Computed values

Within DFT (LDA), ordered YSc₃Al₀.₅In₀.₅N₅ (Pm) is found to have an energy of mixing from YSc3InN5 and YSc3AlN5 in the R3m structure of 10.05 meV/atom.